A sheet of BiSbSe2Te was studied in DFT-LDA, where its E_vac − E_CBM equals 4.83 eV.
An isolated sheet of germanium monoselenide (GeSe) was studied in DFT-LDA, where its E_vac − E_CBM equals 3.58 eV.
An isolated sheet of BiScSeTe₂ (uniaxial strain of +1.2% parallel to the shortest primitive vector) was studied in r²SCAN, where its E_vac − E_CBM equals 4.66 eV.
Within GGA-PBE, an isolated sheet of SnGeSe₄ (under an in-plane biaxial strain of -2.4%) is found to have an E_vac − E_CBM of 5.41 eV.
An isolated sheet of Ga₄Te₂SeS (under an in-plane biaxial strain of -1.2%) was studied in DFT-LDA (remark: doubtful), where its E_vac − E_CBM equals 4.06 eV.
An isolated sheet of tin monotelluride (SnTe) was studied in revPBE, where its E_vac − E_CBM equals 3.29 eV.
An isolated sheet of BiSbS₃ was studied in GGA-PBE, where its E_vac − E_CBM equals 5.18 eV.
Within DFT-LDA, an isolated sheet of molybdenum(IV) sulfide (MoS₂) is found to have an E_vac − E_CBM of 4.22 eV.
Within GGA-PBE, an isolated sheet of GeScSbTe₄ (remark: doubtful) is found to have an E_vac − E_CBM of 4.76 eV.
Within GGA-PBEsol, a sheet of Al5Ga3Te4Se4 (+0.8% biaxial strain in its plane) (remark: doubtful) is found to have an E_vac − E_CBM of 3.97 eV.
Within GGA-PBE, an isolated sheet of tin(IV) selenide (SnSe₂) (uniaxially strained in-plane by -1.2%, normal to a shortest lattice vector) is found to have an E_vac − E_CBM of 5.31 eV.
Within DFT-LDA, a sheet of HfSSe (+2.4% biaxial strain in its plane) is found to have an E_vac − E_CBM of 5.33 eV.
An isolated sheet of PtZrTiS₆ (under an in-plane biaxial strain of +1.5%) was studied in HSE, where its E_vac − E_CBM equals 5.06 eV.
Within vdW-DF-cx, a sheet of Mo2SSe3 (+3% uniaxial strain along a shortest lattice vector, other dimensions held) (remark: doubtful) is found to have an E_vac − E_CBM of 4.02 eV.
Within MS2, an isolated sheet of Bi₂Te₂Se (remark: doubtful) is found to have an E_vac − E_CBM of 4.94 eV.
Within HSE, an isolated sheet of GeBi₂Te₄ is found to have an E_vac − E_CBM of 4.07 eV.